1. one H2 molecule on free-standing graphene with a single C vacancy, dissociated and chemisorbed: r2SCAN+rVV10 (remark: one such state, which may not be the lowest) distance of its centre of mass from the sheet's mid-plane 0.00 Å, lateral distance of its centre of mass from the defect's centre 0.27 Å, Bader charge of the molecule's atoms together 0.20 e, shortest distance from the molecule's H to the sheet's C 1.08 Å, H-H distance between the molecule's formerly bonded atoms 1.916 Å, largest displacement of an atom of the sheet 0.56 Å